compound  space group  case  theory  remark  result
Li3NbO4  I-42m  -  WC  -  calculated E_g 5.30 eV
Hg3Se2Te  P31m  -  HSE06 hybrid DFT  -  calculated E_g 0.00 eV
TiTaO4  P2_1/c  -  N12  -  calculated E_g 0.00 eV
RuCo2Ni  Cm  (010) biaxial strain, ε = +1.5%  PBEsol+DMFT  -  largest long-lived d-shell local moment in the paramagnetic state 0.668 μB; highest instantaneous on-site magnetic moment of the d electrons 1.606 μB; quasi-particle mass in units of the bare band mass 1.924
ScAl5B2N8  P3m1  -  DFT (PBEsol)  -  calculated direct band gap 2.245 eV
Mo2VSe2Te4  P3m1  -  HSE06 hybrid DFT  -  calculated E_g 0.00 eV
Mg6Ni2Ag  P-3m1  -  r2SCAN meta-GGA  -  formation enthalpy -0.03 eV atom⁻¹
MgTi4Co5  P4/mmm  -  DFT-LDA  doubtful  total magnetic moment per atom 0.00 μ_B/atom